DFT results

compound	space group	method	computed widest DOS gap near the Fermi level EF [eV]	computed energy gap between occupied and unoccupied states [eV]
WHfBaN4	P21/m, #11	AM05	1.924	1.924